Crystal & Symmetry & Case & Functional & Remark & Result \\
\hline
Sr3Ta2O7 & I4/mmm & V substituting for Ta, 1 in 4 & vdW-DF & doubtful: it includes the strain energy of another functional's geometry & substitution energy -1.1 eV \\
tetragonal Au12CuIn3 & P4/mmm, no. 123 & V_In⁰ (site 2 of 2), 32-atom supercell, referenced to the pure elements & DFT-r2SCAN & - & formation energy 0.7 eV \\
TiPd2 & - & (001)-oriented film, ≈9 Å thick, Pd → Co substitution at the outermost Pd sites & DFT-PBEsol & - & theoretical band gap 0.0 eV \\
cubic Ba3SiO5 & P-43m, no. 215 & Sb_Si, 1 out of 4 & r2SCAN+D4 & - & theoretical widest gap near the Fermi level 1.784 eV; theoretical gap between filled and empty levels 0.600 eV \\
orthorhombic SrCaAg3 & Cmcm, no. 63 & - & r2SCAN+D3(BJ) & - & density of states within about 0.4 eV of the Fermi level 0.446 states/eV per atom \\
monoclinic Mg3CdZn2Te6 & Cm, no. 8 & Cd_Mg⁰ (site 3 of 3), cell size N_atoms = 36 & DFT-HSE06 & - & theoretical widest gap near the Fermi level 2.285 eV; theoretical gap between filled and empty levels 2.285 eV \\
monoclinic Bi2Sb4STe8 & Cm, no. 8 & - & PET-MAD-S 1.6 (machine-learned potential) & doubtful: it includes the strain energy of another functional's geometry & formation energy -0.2 eV/atom \\
tetragonal RhGa4Al & I4/mcm, no. 140 & Fe_Al, Fe doping level: 25% & DFT (LDA) & - & density of states within about 0.4 eV of the Fermi level 0.440 states/eV per atom; spin polarisation near the Fermi level -11.97 %; net spin moment of the cell 1.998 μB; largest spin moment on one atom 1.819 μB \\